Calculated properties

Compound  Symmetry  Functional  Drude plasma frequency [eV]  Root-mean-square Fermi velocity [×10⁵ m/s]  ρλ [×10⁻¹⁶ Ω m²]  ωp,min [eV]  max. plasma freq. [eV]  ρλ along the most favorable axis [×10⁻¹⁶ Ω m²]
Ta₅Ga₄  #193  r2SCAN  2.85  4.21  27.0  2.63  3.25  23.3
TiNbTe₄  #10  r2SCAN+rVV10  3.19  4.36  22.0  1.03  4.09  14.2
CaY₂S₃  #164  r2SCAN  3.43  5.55  25.8  1.78  4.01  19.3
V₃Ir₂Pt₃  #71  r2SCAN  3.26  3.08  16.6  2.37  3.70  13.4
LaMgAg₂Al  #119  r2SCAN  4.93  5.00  11.1  4.04  5.32  9.30
Zr₂Pd₄In₃  #164  r2SCAN  3.22  3.94  20.5  2.88  3.38  19.0
LiMg₃Rh₂  #164  r2SCAN  4.26  5.73  16.5  4.02  4.37  16.0
Ag3Hf3S8  R-3m  r2SCAN  1.65  2.44  46.4  1.49  1.94  36.9